First-principles data

[PBEsol on HSE06 geometries] zinc-blende GaAs [F-43m], Se on As's site next to interstitial H, charge +1, spin 1/2, about C3v symmetry (remark: this charge is never the stable one): net spin on all the As atoms = 0.24 electrons, net spin on all the Ga atoms = 0.25 electrons, net spin on all the H atoms = 0.20 electrons, net spin on all the Se atoms = 0.31 electrons
[PBEsol] diamond-cubic Ge [No. 227], (N_Ge + N_Ge) complex, at the measured lattice, charge 0, D3d symmetry, local vibrational mode: the 3rd highest of 3 (remark: the cell may be too small): harmonic wavenumber (64-site cell, one k-point) = 298 cm-1
[TASK] interstitial oxygen close to the interface between HfO2 and GaN(0001), 3.3 Å into the GaN from interface 1, the Ga face, (0001), of GaN against HfO2, bonded to 4 Ga at charge +2, bonded to 2 Ga + 1 N at charge 0 (remark: one site in one model; includes a wider rearrangement of the stack; the defect moves or rebonds away from this site; the same calculation in HSE06 missed its lab check): transition level above valence band of GaN (+2/+1) = 1.08 eV, transition level above valence band of GaN (+1/0) = 0.99 eV
[PBEsol ΔSCF on r2SCAN+rVV10 geometries] bare AlN(10-10), C atom (in C2H6N; bonded to 3 H and N; C-N 1.46 Å) of reacted Sn(NMe2)4 (split into C4H12N2Sn (on Al and N), C2H6N (on Al and N) and C2H6N (on Al)), coverage 0.59 per nm² (remark: its lab check passed, but had no case like this; other products may be lower): core-level C 1s binding energy (from the vacuum level of the adsorbate-free surface, calibrated to one measured line) = 290.07 eV
[HSE06-D3(BJ)//r2SCAN+rVV10] Cl-terminated Si(100)-(2×1), one Cl per dimer atom, etch step (*Si)SiCl3 + Br(g) → *Si• + SiBrCl3(g) (Br• breaking the last Si-Si back bond; once the site has reacted with 2 Cl2), 1.18 nm² slab cell (remark: not checked against measurements; includes the strain of a crowded layer; its electronic state is in doubt): desorption energy of the gaseous product = 0.41 eV
[LAK on r2SCAN geometries] amorphous InGaO_x (In/Ga = 1/2), O atom (bonded to 3 Ga; 2.84 Å from the defect) at an O vacancy holding one H (charge +1; as H on metal; the missing O was bonded to 3 Ga; nearest metals Ga at 1.9 Å, Ga at 1.9 Å, Ga at 2.6 Å, In at 3.2 Å and Ga at 3.3 Å) (remark: such values missed their lab check; a learned potential made the glass): quadrupole coupling C_Q of ¹⁷O = 5.64 MHz
[PBEsol] α-cristobalite SiO2(101) surface with 4.9 single silanol groups per nm², band of the bend of OH bonded to Si (mixed with the bend of OH bonded to Mo; Mo-O stretch of O bonded to Mo; the higher in wavenumber of 2 such; one mode per cell) at the reacting site after the step O-MoOCl3* + H2O → O-MoOCl2(OH)* + HCl (earlier: MoOCl4 binds at O-H and loses Cl as HCl), 1.6 nm² per periodic cell (remark: not checked against measurements; the product may have lower forms): infrared intensity (per cell, field normal to the surface) = 200 km/mol
[B2GP-PLYP-D3(BJ)//ωB97X-D3(BJ)] electron-impact cracking of Co(OAc)3 gas to Co(OAc)2⁺ + OAc + 2e⁻ (remark: not checked against measurements; an electronic state is unsure): thermochemical threshold energy at 0 K = 10.70 eV
[LDA on r2SCAN+rVV10 geometries] isolated (0001)-oriented La2O3 film with 4 cation layers, taken from the hexagonal P-3m1 structure, indices based on a 3.9 × 3.9 × 6.1 Å unit cell, 2×2 supercell, coverage of 1 H2O per 53 Å² on each side (remark: the same calculation in r2SCAN+rVV10 missed its lab check; it may have no barrier to the lower form; only metastable): surface energy (mean of both faces, relative to the crystal and free H2O at 0 K) = 0.6 J/m2, energy change from the bare film (per H2O taken up, negative if favorable) = -1.193 eV
[PBEsol on HSE06 geometries] 4H-SiC, (Cl_C + Ga_Si) complex, 4H polytype, charge -1, spin 1/2, on the hexagonal site of C and the hexagonal site of Si, about C1 symmetry, nucleus: Ga with 3 C at 1.93 to 1.94 Å and 1 Cl at 2.32 Å, part of the defect, 3.83 Å from the atom with the most spin: quadrupole coupling eQVzz/h of ⁶⁹Ga = 91.9 MHz, net spin on the atom (in its Voronoi cell) = 0.000 electrons
[HSE06 on r2SCAN geometries] a-In–Ga–Zn–O with cation ratio In:Ga:Zn = 2:1:1, In atom (bonded to 6 O; 3.18 Å from the defect) at an O vacancy with one H 2.6 Å away (charge -1; as H on metal; the missing O was bonded to 1 In, 1 Ga and 2 Zn; the metals nearest to the vacant site are Ga at 1.6 Å, In at 1.7 Å, Zn at 2.2 Å, Zn at 2.3 Å and Zn at 3.6 Å) (remark: such values missed their lab check, which had only other elements; a learned potential made the glass; metals trap two of the electrons, and in HSE06 such forms are almost never as stable as charge +1): quadrupole coupling C_Q of ¹¹⁵In = -230 MHz
[HSE06 on r2SCAN geometries] amorphous Ga-Zn oxide (Ga:Zn = 5:1), O atom (bonded to 3 Ga and 1 Zn; 3.63 Å from the defect) at an O vacancy (charge 0; the missing O was bonded to 3 Ga; nearest metals Ga at 1.5 Å, Ga at 1.6 Å, Ga at 2.2 Å, Ga at 3.1 Å and Zn at 3.5 Å) (remark: such values missed their lab check; a learned potential made the glass): quadrupole coupling C_Q of ¹⁷O = -1.85 MHz
[r2SCAN] monoclinic HfO2, (S_O + H_i) complex, q = +3, 3-fold coordinated O site, host O–Hf bond lengths 2.04–2.14 Å (remark: such values missed their lab check, which had only other elements; the frozen core may make Hf's shifts 10 to 20% too large): initial-state Hf 4f binding-energy shift from the perfect crystal (one atom 1.8 Å from the defect's centre) = 0.71 eV, initial-state Hf 4f binding-energy shift from the perfect crystal (one atom 2.8 Å from the defect's centre) = 0.76 eV, initial-state Hf 4f binding-energy shift from the perfect crystal (one atom 2.9 Å from the defect's centre) = 0.77 eV, initial-state Hf 4f binding-energy shift from the perfect crystal (one atom 3.3 Å from the defect's centre) = 0.67 eV, initial-state Hf 4f binding-energy shift from the perfect crystal (mean over 2 atoms 3.5 Å from the defect's centre) = 0.77 eV
[optB88-vdW//rev-vdW-DF2] the reaction Ni(CH2CHCH2)2* → Ni(CH2CHCH2)(CH2CHCH)* + H* on Ni/Si-terminated NiSi(111) precovered with 5.2 Cl per nm², 1.16 nm² cell (remark: the same calculation in rev-vdW-DF2 missed its lab check on clean surfaces' barriers; the barrier may be too high, as the path starts above the reactants' lowest state; the layer rearranges into a higher form than its reference, and a lower one may exist; the search may have missed a lower arrangement of the layer; it binds differently on the clean surface): energy of the transition state less that on the clean surface, both relative to the gas = 1.60 eV
[HSE06 on r2SCAN geometries] amorphous In-Ga-Zn oxide (In:Ga:Zn = 1:4:1), O atom (bonded to 1 In and 2 Ga; 2.51 Å from the defect) at an O vacancy holding two H (charge 0; as two H on metals; the missing O was bonded to 2 Ga and 1 Zn; nearest metals Ga at 1.8 Å, Ga at 2.4 Å, Zn at 2.6 Å, Ga at 3.0 Å and Ga at 3.6 Å) (remark: such values missed their lab check; a learned potential made the glass; includes a lasting rearrangement of the glass): quadrupole coupling C_Q of ¹⁷O = 4.98 MHz
[r2SCAN+rVV10 + harmonic transition-state theory on rescaled rev-vdW-DF2 geometries and vibrations] outward diffusion of F at the Si-terminated Mo3Si(110) surface, the most weakly bound atom of an adsorbed layer of 10.3 F atoms/nm² (7 per cell), with the others left on the surface, from its most stable site up to 2.15 Å deep to that on the surface (remark: not checked against measurements; the saddle leads to a state with another adatom moved): log10 of the rate constant in s⁻¹ (200 °C) = 10.6, log10 of the rate constant in s⁻¹ (300 °C) = 11.0, log10 of the rate constant in s⁻¹ (400 °C) = 11.3